DFT results

intermetallic Ag2Cu3 (R-3m) | OFR2 | calculated band gap 0.0 eV